First-principles data

formula & space group & case & functional & remark & result \\
\hline
V_O defect in the interface region of Al2SiO5 on GaN(0001) & - & 1.1 Å into amorphous Al2SiO5 from interface 2 (N face, (000-1), of GaN against Al2SiO5), site bonded to 2 Al + 1 Si & DFT-HSE06 & one site in one model; a metastable level; a lower structure may be missing; this method missed its lab check & energy of the +2/+1 transition level relative to the valence-band edge of GaN 3.07 eV; trap level (+2/+1) below EC of GaN 0.14 eV; thermodynamic transition level ε(+2/+1) relative to the valence band maximum of amorphous Al2SiO5 4.00 eV; CTL (+2/+1) depth below the a-Al2SiO5 CBM 1.71 eV \\
a shorted capacitor of wurtzite Al0.67Sc0.33N (0001) between Ti-ended TiN(111) electrodes & - & 8 cation planes thick, ordered alloy with zigzag chains of the rarer cation, rock-salt TiN strained to fit the film, abrupt single-domain model, with 1/3 N removed and 1/3 O added for each outermost cation at its top interface, polarized away from the top interface & r2SCAN+rVV10 & not checked against measurements; the electrode is strained by up to 5.6% & electric field across the film thickness (negative when opposing the polarisation) 8.0 MV/cm \\
wurtzite gallium nitride & P63mc & vacancy–sulfur defect pair (V_Ga–S_N), charge +1, spin 3/2, about C3v symmetry, nucleus: S with 3 Ga at 2.29 Å, part of the defect, 3.04 Å from the atom with the most spin & r2SCAN on HSE06 geometries & the ground state is unsure; the isotropic part lacks core polarization & ³³S Fermi contact hyperfine coupling 28.0 MHz; b(³³S) [A∥ = a + 2b] 2.33 MHz \\
N on O's site near the interface of amorphous Al2O3 on amorphous InGaZnO4 & - & 5.2 Å into the amorphous Al2O3 from interface 2, at a site bonded to 3 Al & DFT-HSE06 & one site in one model & total spin magnetisation in charge state +2 1 μ_B; nearest-neighbor distance of the N atom, to O, charge state +2 1.361 angstrom; partial charge of the nitrogen atom from intrinsic atomic orbitals, charge state +2 -0.34 e; Hirshfeld spin on the main spin-bearing atom, N, q = +2 0.61 μ_B \\
low-cristobalite SiO2(101) carrying 4.9 single (Q³) SiOH groups per 100 Å² & - & reaction O-SnCl3* + H2O → O-SnCl2(OH)* + HCl (co-reactant's ligand exchange; following O-H* + SnCl4 → O-SnCl3* + HCl; the grafted Sn is bonded to one O of the surface), in-plane supercell area of 1.63 nm² & rev-vdW-DF2//r2SCAN+rVV10 & not checked against measurements & energy of adsorption of the unreacted species (exothermic taken as negative) -0.97 eV; reaction energy from separated reactants to separated products 0.33 eV; reaction energy from isolated reactants to adsorbed products (before desorption) -0.14 eV; desorption energy of the gas-phase product 0.47 eV \\
zinc-blende AlAs & F-43m & Ti on Al's site, net spin 0 μB at charge +1 and 1 μB at charge 0 & DFT-r2SCAN & - & generalised configuration coordinate offset ΔQ between the +1 and 0 charge states 1.23 amu^½ Å; peak atomic displacement for the +1/0 charge-state pair 0.05 angstrom \\
rutile germanium dioxide & P42/mnm & silicon–gallium defect pair (Si_Ge–Ga_Ge), charge -1, atom: Ga with 6 O at 1.95 Å, part of the defect & HSE06 ΔSCF on r2SCAN geometries & such values missed their lab check, which had only other elements & Ga 2p binding energy minus that of gallium substituting for germanium in charge state -1 0.07 eV \\
gas-phase reaction Pt(CH3)2(CO)2 + HI → Pt(CH3)I(CO)2 + CH4 & - & - & transition-state theory with Eckart tunneling on PW6B95-D3(BJ)//ωB97X-D3(BJ) & the same calculation in ωB97M-V missed its lab check on rates & common logarithm of the high-pressure limiting rate coefficient in cm³ molecule⁻¹ s⁻¹ at 100 °C -21.8; common logarithm of the high-pressure limiting rate coefficient in cm³ molecule⁻¹ s⁻¹ at 200 °C -20.1; common logarithm of the high-pressure limiting rate coefficient in cm³ molecule⁻¹ s⁻¹ at 300 °C -18.9; common logarithm of the high-pressure limiting rate coefficient in cm³ molecule⁻¹ s⁻¹ at 400 °C -18.1 \\
cubic ZnS (F-43m) with In on 3.12% of the Zn sites (8.0×10²⁰ cm⁻³) & - & periodic array of neutral dopants, at the undoped r2SCAN lattice, no spin-orbit coupling & DFT-r2SCAN & not checked against measurements & calculated Eg (undoped host) 2.704 eV \\
bare Ru(0001) & - & Cl atom (in Cl4Ta; bonded to Ta, and to Ru of the surface; one of 3 alike) of the adsorbed product of the step TaCl5 → TaCl4* + Cl*, coverage 0.99 per nm² & RPBE ΔSCF on r2SCAN+rVV10 geometries & not checked against measurements; the product may have lower forms & ΔEB(Cl 2p3/2) + Φ(adsorbate-free surface), relative to the average over 5 Cl bonded to Ta in gaseous TaCl5 -2.14 eV \\
alpha-alumina & - & magnesium–hafnium defect pair (Mg_Al–Hf_Al), charge-state-specific ground-state geometry & DFT-HSE06 & the supercell may bias an open shell's anisotropy; not checked against measurements & biaxial strain coefficient of the formation energy ((001) plane, tensile strain positive) in charge state -1, Fermi energy at the valence-band maximum -603 meV/%; formation energy strain slope, uniaxial tension ∥ [100], q = -1, EF − E_VBM = 0 -211 meV/% \\
isolated Mo atom adsorbed on Pt(111) covered by two pseudomorphic Ru overlayers & - & - & RPBE & not checked against measurements; the added element's arrangement is assumed & ΔE_hop, easy direction 0.584 eV \\
Si(100)-(2×1), with one H on each dimer atom & - & band of the bend of CH bonded to two C and Hf (mixed with the C-C stretch of CH bonded to two C and Hf; the 4th highest in wavenumber of 6 such; 2 modes per cell) at the reacting site after the step Si-H* + Hf(MeCp)2Me(OMe) → Si-Hf(MeCp)2(OMe)* + CH4, 1.2 nm² cell & r2SCAN+rVV10 & the product may have lower forms & intensity-weighted ⟨ν̃_harm⟩ 952 cm-1 \\
amorphous oxide with a metal composition of In:Ga:Zn = 2:1:2 & - & O atom (bonded to 2 Ga and 1 Zn; 2.15 Å from the defect) at an O vacancy holding two H (charge +2; as one H on metal and a hydroxyl; the missing O was bonded to 3 In and 1 Zn; nearest metals Zn at 1.9 Å, In at 2.1 Å, In at 2.2 Å, Ga at 3.7 Å and In at 3.8 Å) & LAK on r2SCAN geometries & such values missed their lab check; a learned potential made the glass & C_Q(¹⁷O) 3.33 MHz \\
H interstitial defect in amorphous InGaZnO4 & - & local coordination 2 Zn, mean of 7 sites & DFT-HSE06 & a learned potential made the glass; not checked against measurements; in r2SCAN it would probably ionise first at some sites & smallest activation energy for an elementary H jump between metal cations, charge state -1 0.62 eV \\
bare Re(0001) & - & ordered monolayer of the thiol C12H26S (R-SH → RS* + ½ H2, R = dodecyl), 5.08 molecules per nm², 1 per cell & r2SCAN+rVV10 on rev-vdW-DF2 geometries & not checked against measurements & energy change per molecule on reaction of the gas with the uncoated surface (negative if energy is released) -2.95 eV; work function Φ of the uncoated substrate 5.17 eV \\
zinc blende gallium phosphide & - & platinum at the gallium position, total magnetization (μB): 1 for q = 0, 0 for q = -1 & DD-r2SCAN & the spin is unsure; a lower electronic state was found; from an extrapolated curve; such barriers missed their lab check, and real ones can be far lower & classical thermal barrier for hole capture from the 1D configuration-coordinate model, starting charge state -1 0.70 eV \\
CuAu-ordered GaAlAs2 & P-4m2 & interstitial Fe, an ordered alloy & r2SCAN with HSE06 band edges & a lower state may be missing; less sure for a partly filled d or f shell & (+1/0) donor level above the valence band 1.16 eV; (+1/0) donor level below the conduction band 0.69 eV \\
h-boron nitride & - & boron–boron defect pair (B_N–B_N), experimental lattice constants, q = -2 & DFT-r2SCAN & - & partial charge q from Bader analysis of one B atom 1.0 Å away from the defect center, the lower in signed value of 2 types there 0.58 e; Bader charge of one B atom 1.0 Å from the defect center (higher value of the 2 types at that distance) 0.66 e; Bader charge of one B atom 1.3 Å from the defect center -0.01 e; average partial charge from Bader analysis of 2 boron atoms 2.0 Å away from the defect center 1.04 e; Bader charge of one N atom 2.4 Å from the defect center -2.24 e; average partial charge from Bader analysis of 2 boron atoms 2.5 Å away from the defect center 1.08 e \\
rutile TiO2 & P42/mnm & Re on Ti's site, net spin 1 μB at charge +2 and 2 μB at charge +1, in a metastable form at charge +1 & DFT-r2SCAN & depends on the cell's size; the host also self-traps holes; such values missed their lab check & PL FWHM (0 K, hole capture, initial charge +1) 0.50 eV \\
bare Ta(110) & - & ordered monolayer of the alkyne C14H26 (R-C≡CH → RCC* + ½ H2, R = dodecyl), 3.72 molecules per nm², 2 per cell & BEEF-vdW on rev-vdW-DF2 geometries & not checked against measurements & energy change per molecule on reaction of the gas with the uncoated surface (negative if energy is released) -4.35 eV; work function Φ of the uncoated substrate 5.01 eV \\
P-4m2 InAlP2 with 6.8×10²⁰ C atoms/cm³ occupying 6.25% of the In positions & - & ordered-alloy crystal, periodically repeated neutral dopant, fixed undoped r2SCAN cell, mirror-only (m) site, no spin–orbit coupling & TASK on r2SCAN geometries & not checked against measurements; another form is close in energy, and other methods may prefer it & C share of the CB edge 1.6 %; conduction-band-edge spin splitting ΔEc (minority − majority) -0.004 eV \\
cubic gallium antimonide & - & ruthenium interstitial, under the most favourable growth conditions for the dopant, Δμ_Ru = -0.71 eV relative to the elemental phase & r2SCAN+rVV10 with HSE06 band edges & an unsure finite-size correction; a lower state may be missing; the guest may have taken a host atom's site; not checked against measurements & formation energy at the VBM for charge state +2 2.89 eV \\
a-GaZnO (Ga:Zn = 2:1) & - & O atom (of a hydroxyl; neighbours Ga at 1.92 Å (which has 4 O), Zn at 2.01 Å (4 O), Zn at 2.18 Å (4 O); H at 0.985 Å; 0.98 Å from the defect) at interstitial H (charge +1; as a hydroxyl; nearest metals Ga at 2.4 Å, Zn at 2.5 Å, Ga at 2.7 Å, Ga at 2.8 Å and Zn at 2.8 Å), spectrum broadened by 1 eV, photon energies calibrated using the experimental ZnO peak & r2SCAN with a full core hole & such values missed their lab check; a learned potential made the glass & O K-edge absorption threshold (taken at a cross-section of 0.25 Mb) 534.38 eV; E_centroid (O K-edge XAS, 528–548 eV) 539.74 eV; O K-edge absorption peak energy (single peak) 537.8 eV \\